Mg2Y2LuIn (space group P-3m1) by r2SCAN+SOC → average DOS within approximately ±0.2 eV of the Fermi level 0.718 states/eV per atom